Simulation summary

- β-PbF₂(111)/hexagonal WS₂(0001) interface: r2SCAN+rVV10 with HSE06 band edges valence offset (film less substrate) -1.88 eV, conduction offset (film less substrate) 2.04 eV
- cubic SrO(100)/tetragonal BaO₂(001) interface, lattice match 2: r2SCAN+rVV10 with HSE06 band edges valence offset (film less substrate) 0.301 eV, conduction offset (film less substrate) 1.22 eV
- Fm-3m KF(100) on Fd-3m MgSc2S4(110), fit 2: r2SCAN+rVV10 with HSE06 band edges valence offset (film less substrate) -2.39 eV, conduction offset (film less substrate) 3.40 eV
- cubic Na₂S(110)/cubic ZrOS(110) interface: r2SCAN+rVV10 with HSE06 band edges valence offset (film less substrate) 0.121 eV, conduction offset (film less substrate) 0.225 eV
- rock-salt KF(100)/hexagonal Si₃N₄(10-10) interface: r2SCAN+rVV10 with HSE06 band edges valence offset (film less substrate) -3.81 eV, conduction offset (film less substrate) -1.20 eV
- rock-salt LiF(100)/β-BeO₂H₂(001) interface: r2SCAN+rVV10 with HSE06 band edges valence offset (film less substrate) -1.64 eV, conduction offset (film less substrate) 2.61 eV
- 4H-CdBr₂(0001) [4H polytype]/cubic CdS(111)B interface, lattice match 2: r2SCAN+rVV10 with HSE06 band edges valence offset (film less substrate) -2.42 eV, conduction offset (film less substrate) -0.638 eV
- Fm-3m Xe(100) on Cm B4C(010): r2SCAN+rVV10 with HSE06 band edges valence offset (film less substrate) -2.08 eV, conduction offset (film less substrate) 1.10 eV
- tetragonal CaMoO₄(001)/4H SiC(11-20) interface: r2SCAN+rVV10 with HSE06 band edges valence offset (film less substrate) -2.85 eV, conduction offset (film less substrate) -1.17 eV
- cubic Mg₃NF₃(100)/monoclinic Ga₂O₃(100) interface: r2SCAN+rVV10 with HSE06 band edges valence offset (film less substrate) 1.53 eV, conduction offset (film less substrate) 2.85 eV
- tetragonal ZnF₂(100)/tetragonal MgF₂(110) interface, lattice match 4: r2SCAN+rVV10 with HSE06 band edges valence offset (film less substrate) 0.628 eV, conduction offset (film less substrate) -2.85 eV
- I4/mmm Ba2ZrS4(101) on R-3m GeSb2Te4(0001): r2SCAN+rVV10 with HSE06 band edges valence offset (film less substrate) -0.231 eV, conduction offset (film less substrate) 0.904 eV
- hexagonal MoTe₂(0001)/tetragonal ZrO₂(101) interface: r2SCAN+rVV10 with HSE06 band edges valence offset (film less substrate) 2.55 eV, conduction offset (film less substrate) -1.93 eV
- cubic NaCl(100)/cubic Ge(110) interface, lattice match 2: r2SCAN+rVV10 with HSE06 band edges valence offset (film less substrate) -3.25 eV, conduction offset (film less substrate) 2.76 eV
- cubic CaO(100)/orthorhombic InPO₄(010) interface: r2SCAN+rVV10 with HSE06 band edges valence offset (film less substrate) 2.35 eV, conduction offset (film less substrate) 3.13 eV
- tetragonal MgF₂(110)/monoclinic Y₂SiO₅(10-1) interface: r2SCAN+rVV10 with HSE06 band edges valence offset (film less substrate) -3.67 eV, conduction offset (film less substrate) -0.594 eV